Task: estimate the DFT (r2SCAN) result for interstitial C (C_i) in 4H-SiC (4H phase, q = +2, C lattice site with 4 C–Si distances of 1.89 Å) (remark: such values missed their lab check).
Answer: initial-state chemical shift of the carbon 1s binding energy for one atom 0.0 Å from the centre of the defect, referenced to the perfect lattice 3.00 eV, initial-state chemical shift of the carbon 1s binding energy for one atom 1.3 Å from the centre of the defect, referenced to the perfect lattice 2.93 eV, initial-state contribution to the C 1s XPS binding-energy shift from the pristine crystal, averaged over 4 atoms 2.7 Å from the defect centre 0.91 eV, initial-state contribution to the C 1s XPS binding-energy shift from the pristine crystal, averaged over 3 atoms 3.1 Å from the defect centre 1.00 eV and initial-state chemical shift of the carbon 1s binding energy for one atom 3.2 Å from the centre of the defect, referenced to the perfect lattice 1.01 eV

Q: What does DFT (r2SCAN) give for the H–Si complex (H_i–Si_C) in C (Fd-3m) (charge state +1) (remark: such values missed their lab check)?
A: The C 1s BE shift vs. defect-free bulk in the initial-state approximation (single atom 2.1 Å from the defect centre, 2nd highest in value of 3 environments at this distance) is 1.07 eV, the initial-state C 1s BE shift vs. pristine bulk (one atom at 2.1 Å from the defect center, highest-valued of 3 distinct environments there) is 1.32 eV, the initial-state chemical shift of the carbon 1s binding energy for one atom 2.4 Å from the centre of the defect, referenced to the perfect lattice is 1.03 eV, the initial-state chemical shift of the carbon 1s binding energy for one atom 2.7 Å from the centre of the defect, referenced to the perfect lattice is 1.17 eV, the initial-state chemical shift of the carbon 1s binding energy for one atom 2.9 Å from the centre of the defect, referenced to the perfect lattice is -0.61 eV and the initial-state chemical shift of the carbon 1s binding energy for one atom 3.0 Å from the centre of the defect, referenced to the perfect lattice is 1.08 eV.